orthorhombic NiGe (Pnma), (011) surface, slab: large by r²SCAN → r²SCAN ΔE_ads(H) -0.19 eV, E_ads of CO (r2SCAN) -1.04 eV, difference in adsorption energy (H minus CO) at the r2SCAN level 0.85 eV